DFT results

Q: What does LAK on r²SCAN geometries give for an O atom (bonded to 2 In and 1 Zn; to 2 In and 2 Zn without the defect; 2.74 Å from the defect) at an O vacancy (charge +2; the missing O was bonded to 2 In and 1 Zn; nearest metals Zn at 2.1 Å, In at 2.4 Å, In at 2.4 Å, Zn at 3.0 Å and In at 3.3 Å) in amorphous 5:1:6 indium-gallium-zinc oxide (remark: such values missed their lab check; a learned potential made the glass; includes a lasting rearrangement of the glass)?
A: The ¹⁷O quadrupole coupling C_Q (eQV_zz/h) is 4.36 MHz.

Q: What does LAK on r²SCAN geometries give for an O atom (bonded to 2 In and 1 Ga; 2.77 Å from the defect) at interstitial H (charge -1; as a hydroxyl; nearest metals Ga at 2.4 Å, Zn at 2.5 Å, In at 2.6 Å, Zn at 2.7 Å and Ga at 3.1 Å) in amorphous 2:1:1 indium-gallium-zinc oxide (remark: such values missed their lab check; a learned potential made the glass; metals trap two of the electrons, and in HSE06 such forms are almost never as stable as charge +1; includes a lasting rearrangement of the glass)?
A: The ¹⁷O quadrupole coupling C_Q (eQV_zz/h) is 4.27 MHz.

Q: What does r²SCAN give for an O atom (bonded to 3 In and 1 Zn; 2.70 Å from the defect) at interstitial H (charge +1; as a hydroxyl; nearest metals Zn at 2.4 Å, Zn at 2.5 Å, In at 2.6 Å, In at 2.8 Å and Ga at 3.3 Å) in non-crystalline InGaZnO₄ formed by cooling at 3 kelvin per picosecond (remark: such values missed their lab check; a learned potential made the glass)?
A: The ¹⁷O quadrupole coupling C_Q (eQV_zz/h) is -2.02 MHz and the asymmetry parameter η of the electric field gradient tensor is 0.09.

Q: What does LAK on r²SCAN geometries give for an O atom (bonded to 2 In and 2 Zn; 3.56 Å from the defect) at interstitial H (charge -1; as a hydroxyl; nearest metals Zn at 2.2 Å, Zn at 2.3 Å, Zn at 2.4 Å, Zn at 2.6 Å and In at 2.8 Å) in amorphous In-Zn oxide (In:Zn = 1:3) (remark: such values missed their lab check; a learned potential made the glass; it may ionize in a larger cell; metals trap two of the electrons, and in HSE06 such forms are almost never as stable as charge +1)?
A: The ¹⁷O quadrupole coupling C_Q (eQV_zz/h) is 2.33 MHz.

Q: What does r²SCAN give for an O atom (bonded to 3 Ga; 3.88 Å from the defect) at an O vacancy (charge +2; the missing O was bonded to 1 In and 2 Ga; nearest metals Ga at 2.4 Å, In at 2.5 Å, Ga at 2.9 Å, Ga at 2.9 Å and Ga at 3.3 Å) in amorphous 1:4:1 indium-gallium-zinc oxide (remark: such values missed their lab check; a learned potential made the glass)?
A: The ¹⁷O quadrupole coupling C_Q (eQV_zz/h) is 5.09 MHz and the asymmetry parameter η of the electric field gradient tensor is 0.55.

Q: What does LAK on r²SCAN geometries give for an O atom (bonded to 1 In and 4 Zn; to 4 Zn without the defect; 3.32 Å from the defect) at an O vacancy (charge +2; the missing O was bonded to 2 Ga and 1 Zn; nearest metals Zn at 2.6 Å, Ga at 3.0 Å, Zn at 3.1 Å, Ga at 3.1 Å and In at 3.1 Å) in amorphous 1:1:4 indium-gallium-zinc oxide (remark: such values missed their lab check; a learned potential made the glass; includes a lasting rearrangement of the glass)?
A: The ¹⁷O quadrupole coupling C_Q (eQV_zz/h) is 2.46 MHz.

Task: estimate the HSE06 on r²SCAN geometries result for an O atom (bonded to 4 In; 3.77 Å from the defect) at an O vacancy (charge +2; the missing O was bonded to 2 In and 1 Ga; nearest metals Ga at 1.8 Å, In at 2.5 Å, In at 2.6 Å, In at 2.9 Å and In at 3.4 Å) in amorphous oxide of In and Ga in the atomic ratio 2:1 (remark: such values missed their lab check; a learned potential made the glass; includes a lasting rearrangement of the glass).
Answer: ¹⁷O quadrupole coupling C_Q (eQV_zz/h) 3.13 MHz

Q: What does HSE06 on r²SCAN geometries give for an O atom (bonded to 2 In and 2 Zn; 2.93 Å from the defect) at an O vacancy (charge 0; the missing O was bonded to 3 In and 1 Zn; nearest metals Zn at 1.8 Å, In at 2.0 Å, In at 2.5 Å, In at 2.7 Å and Zn at 2.8 Å) in amorphous In-Zn oxide (In:Zn = 1:1) (remark: such values missed their lab check; a learned potential made the glass)?
A: The ¹⁷O quadrupole coupling C_Q (eQV_zz/h) is 1.72 MHz.

Q: What does r²SCAN give for an O atom (bonded to 1 In, 1 Ga and 2 Zn; 3.06 Å from the defect) at interstitial H (charge -1; as H on metal; nearest metals Zn at 1.6 Å, Zn at 1.9 Å, Zn at 2.8 Å, Zn at 3.0 Å and In at 3.1 Å) in amorphous In-Ga-Zn oxide (In:Ga:Zn = 2:1:3) (remark: such values missed their lab check; a learned potential made the glass; the structure isn't a minimum in HSE06; usually not the lowest form at this charge)?
A: The ¹⁷O quadrupole coupling C_Q (eQV_zz/h) is -2.57 MHz and the asymmetry parameter η of the electric field gradient tensor is 0.43.

Task: estimate the r²SCAN result for an O atom (bonded to 3 In; 3.81 Å from the defect) at interstitial H (charge +1; as a hydroxyl; nearest metals In at 2.7 Å, In at 2.8 Å, In at 3.1 Å, In at 3.2 Å and In at 3.2 Å) in amorphous form of In₂O₃ (remark: such values missed their lab check; a learned potential made the glass; includes a lasting rearrangement of the glass).
Answer: ¹⁷O quadrupole coupling C_Q (eQV_zz/h) 5.31 MHz and asymmetry parameter η of the electric field gradient tensor 0.44

Task: estimate the HSE06 on r²SCAN geometries result for an O atom (bonded to 3 Ga; 2.50 Å from the defect) at an O vacancy (charge +2; the missing O was bonded to 1 In and 2 Ga; nearest metals Ga at 2.2 Å, In at 2.3 Å, Ga at 2.4 Å, Ga at 3.4 Å and Zn at 3.5 Å) in amorphous 2:3:1 indium-gallium-zinc oxide (remark: such values missed their lab check; a learned potential made the glass).
Answer: ¹⁷O quadrupole coupling C_Q (eQV_zz/h) 6.24 MHz

Task: estimate the HSE06 on r²SCAN geometries result for an O atom (bonded to 2 In and 1 Ga; 2.74 Å from the defect) at interstitial H (charge -1; as a hydroxyl; nearest metals Zn at 2.5 Å, In at 2.6 Å, In at 2.6 Å, Zn at 2.9 Å and Ga at 3.0 Å) in amorphous 2:2:1 indium-gallium-zinc oxide (remark: such values missed their lab check; a learned potential made the glass; metals trap two of the electrons, and in HSE06 such forms are almost never as stable as charge +1; includes a lasting rearrangement of the glass).
Answer: ¹⁷O quadrupole coupling C_Q (eQV_zz/h) 5.28 MHz

Q: What does HSE06 on r²SCAN geometries give for an O atom (bonded to 2 In and 2 Zn; 3.43 Å from the defect) at interstitial H (charge -1; as a hydroxyl; nearest metals Zn at 2.7 Å, In at 2.8 Å, In at 2.8 Å, In at 2.8 Å and Zn at 2.9 Å) in amorphous 5:1:3 indium-gallium-zinc oxide (remark: such values missed their lab check; a learned potential made the glass; it may ionize in a larger cell; metals trap two of the electrons, and in HSE06 such forms are almost never as stable as charge +1; includes a lasting rearrangement of the glass; the sign means little, as η is near 1)?
A: The ¹⁷O quadrupole coupling C_Q (eQV_zz/h) is -2.09 MHz.

Task: estimate the r²SCAN result for an O atom (bonded to 1 In, 2 Ga and 1 Zn; 3.14 Å from the defect) at an O vacancy (charge 0; the missing O was bonded to 1 In, 2 Ga and 1 Zn; nearest metals In at 1.4 Å, Ga at 1.8 Å, Zn at 2.5 Å, Ga at 2.5 Å and Ga at 3.5 Å) in amorphous In-Ga-Zn oxide (In:Ga:Zn = 1:2:1) (remark: such values missed their lab check; a learned potential made the glass).
Answer: ¹⁷O quadrupole coupling C_Q (eQV_zz/h) -1.40 MHz and asymmetry parameter η of the electric field gradient tensor 0.35

Task: estimate the HSE06 on r²SCAN geometries result for an O atom (bonded to 4 In; 1.81 Å from the defect) at an O vacancy holding one H (charge +1; as H on metal; the missing O was bonded to 4 In; nearest metals In at 2.1 Å, In at 2.2 Å, In at 2.3 Å, In at 2.6 Å and In at 3.5 Å) in amorphous 10:1:1 indium-gallium-zinc oxide (remark: such values missed their lab check; a learned potential made the glass; the sign means little, as η is near 1).
Answer: ¹⁷O quadrupole coupling C_Q (eQV_zz/h) -2.67 MHz

Q: What does HSE06 on r²SCAN geometries give for an O atom (bonded to 2 Ga; 2.81 Å from the defect) at an O vacancy (charge 0; the missing O was bonded to 3 Ga; nearest metals Ga at 1.6 Å, Ga at 1.7 Å, Ga at 2.4 Å, Ga at 2.8 Å and Zn at 3.1 Å) in amorphous oxide of Ga and Zn in the atomic ratio 2:1 (remark: such values missed their lab check; a learned potential made the glass; includes a lasting rearrangement of the glass)?
A: The ¹⁷O quadrupole coupling C_Q (eQV_zz/h) is -5.39 MHz.

Q: What does LAK on r²SCAN geometries give for an O atom (bonded to 1 In and 3 Zn; 2.77 Å from the defect) at an O vacancy holding one H (charge +1; as H on metal; the missing O was bonded to 2 In and 2 Zn; nearest metals Zn at 2.0 Å, Zn at 2.1 Å, In at 2.1 Å, In at 2.4 Å and Zn at 3.4 Å) in amorphous oxide of In and Zn in the atomic ratio 1:2 (remark: such values missed their lab check; a learned potential made the glass)?
A: The ¹⁷O quadrupole coupling C_Q (eQV_zz/h) is -2.01 MHz.

Q: What does HSE06 on r²SCAN geometries give for an O atom (bonded to 3 In; 3.93 Å from the defect) at an O vacancy holding one H (charge +1; as H on metal; the missing O was bonded to 1 In, 1 Ga and 2 Zn; nearest metals Zn at 1.9 Å, Zn at 2.0 Å, Ga at 2.9 Å, Ga at 3.0 Å and In at 3.7 Å) in amorphous 4:2:3 indium-gallium-zinc oxide (remark: such values missed their lab check; a learned potential made the glass; includes a lasting rearrangement of the glass)?
A: The ¹⁷O quadrupole coupling C_Q (eQV_zz/h) is 6.35 MHz.

Task: estimate the LAK on r²SCAN geometries result for an O atom (bonded to 2 In, 1 Ga and 1 Zn; 3.35 Å from the defect) at interstitial H (charge +1; as a hydroxyl; nearest metals Zn at 2.3 Å, Zn at 2.5 Å, Zn at 2.5 Å, In at 2.6 Å and In at 2.7 Å) in amorphous 3:1:2 indium-gallium-zinc oxide (remark: such values missed their lab check; a learned potential made the glass).
Answer: ¹⁷O quadrupole coupling C_Q (eQV_zz/h) 2.19 MHz

Q: What does LAK on r²SCAN geometries give for an O atom (bonded to 1 In and 2 Ga; to 1 In and 3 Ga without the defect; 3.13 Å from the defect) at an O vacancy (charge +2; the missing O was bonded to 2 In and 1 Ga; nearest metals Ga at 2.5 Å, In at 2.5 Å, In at 2.6 Å, Ga at 2.7 Å and In at 3.4 Å) in amorphous oxide of In and Ga in the atomic ratio 1:1 (remark: such values missed their lab check; a learned potential made the glass)?
A: The ¹⁷O quadrupole coupling C_Q (eQV_zz/h) is 3.52 MHz.

Q: What does HSE06 on r²SCAN geometries give for an O atom (bonded to 1 In, 1 Ga and 1 Zn; 3.10 Å from the defect) at an O vacancy (charge +2; the missing O was bonded to 2 In and 2 Zn; nearest metals In at 2.0 Å, Zn at 2.4 Å, In at 2.5 Å, Zn at 3.2 Å and Zn at 3.3 Å) in amorphous 1:1:2 indium-gallium-zinc oxide (remark: such values missed their lab check; a learned potential made the glass; includes a lasting rearrangement of the glass)?
A: The ¹⁷O quadrupole coupling C_Q (eQV_zz/h) is 4.90 MHz.

Task: estimate the HSE06 on r²SCAN geometries result for an O atom (bonded to 4 Zn at 1.94 to 2.06 Å) in amorphous oxide of Ga and Zn in the atomic ratio 1:2 (non-defective cell, melt-quench realization 2) (remark: such values missed their lab check; a learned potential made the glass).
Answer: ¹⁷O quadrupole coupling C_Q (eQV_zz/h) -2.37 MHz

Q: What does r²SCAN give for an O atom (bonded to 3 In; 3.59 Å from the defect) at interstitial H (charge +1; as a hydroxyl; nearest metals Zn at 2.7 Å, In at 2.7 Å, In at 2.9 Å, Zn at 3.0 Å and In at 3.2 Å) in amorphous oxide of In and Zn in the atomic ratio 2:1 (remark: such values missed their lab check; a learned potential made the glass)?
A: The ¹⁷O quadrupole coupling C_Q (eQV_zz/h) is 3.45 MHz and the asymmetry parameter η of the electric field gradient tensor is 0.80.

Task: estimate the HSE06 on r²SCAN geometries result for an O atom (bonded to 2 In and 2 Ga; 2.47 Å from the defect) at an O vacancy holding two H (charge 0; as two H on metals; the missing O was bonded to 1 In and 3 Ga; nearest metals Ga at 2.1 Å, Ga at 2.1 Å, In at 2.3 Å, Ga at 2.8 Å and In at 3.5 Å) in amorphous In-Ga oxide (In:Ga = 1:5) (remark: such values missed their lab check; a learned potential made the glass).
Answer: ¹⁷O quadrupole coupling C_Q (eQV_zz/h) -3.44 MHz

Task: estimate the HSE06 on r²SCAN geometries result for an O atom (bonded to 4 Zn; 2.98 Å from the defect) at an O vacancy (charge 0; the missing O was bonded to 4 Zn; nearest metals Zn at 1.4 Å, Zn at 1.7 Å, Zn at 2.1 Å, Zn at 2.5 Å and Zn at 3.6 Å) in amorphous oxide of In and Zn in the atomic ratio 1:5 (remark: such values missed their lab check; a learned potential made the glass).
Answer: ¹⁷O quadrupole coupling C_Q (eQV_zz/h) 1.80 MHz

Task: estimate the HSE06 on r²SCAN geometries result for an O atom (bonded to 3 In; 3.13 Å from the defect) at an O vacancy (charge 0; the missing O was bonded to 2 In and 1 Ga; nearest metals Ga at 1.6 Å, In at 2.0 Å, In at 2.6 Å, In at 2.9 Å and In at 3.7 Å) in amorphous oxide of In and Ga in the atomic ratio 3:1 (remark: such values missed their lab check; a learned potential made the glass).
Answer: ¹⁷O quadrupole coupling C_Q (eQV_zz/h) 5.69 MHz

Q: What does HSE06 on r²SCAN geometries give for an O atom (bonded to 1 In and 2 Zn at 1.87 to 2.09 Å) in amorphous In-Ga-Zn oxide (In:Ga:Zn = 1:3:2) (defect-free, quenched sample 5) (remark: such values missed their lab check; a learned potential made the glass)?
A: The ¹⁷O quadrupole coupling C_Q (eQV_zz/h) is 4.69 MHz.

Task: estimate the r²SCAN result for an O atom (bonded to 2 In and 1 Ga; 3.22 Å from the defect) at an O vacancy holding two H (charge +2; as one H on metal and a hydroxyl; the missing O was bonded to 2 In, 1 Ga and 1 Zn; nearest metals Zn at 1.9 Å, In at 2.2 Å, Ga at 2.4 Å, In at 2.6 Å and Zn at 3.2 Å) in amorphous 2:1:2 indium-gallium-zinc oxide (remark: such values missed their lab check; a learned potential made the glass).
Answer: ¹⁷O quadrupole coupling C_Q (eQV_zz/h) 5.24 MHz and asymmetry parameter η of the electric field gradient tensor 0.59

Q: What does HSE06 on r²SCAN geometries give for an O atom (bonded to 3 Ga; 3.92 Å from the defect) at an O vacancy holding one H (charge +1; as H on metal; the missing O was bonded to 3 Ga; nearest metals Ga at 1.7 Å, Ga at 2.0 Å, Ga at 2.0 Å, Ga at 2.9 Å and Ga at 3.1 Å) in amorphous Ga2O3 (remark: such values missed their lab check; a learned potential made the glass)?
A: The ¹⁷O quadrupole coupling C_Q (eQV_zz/h) is 6.29 MHz.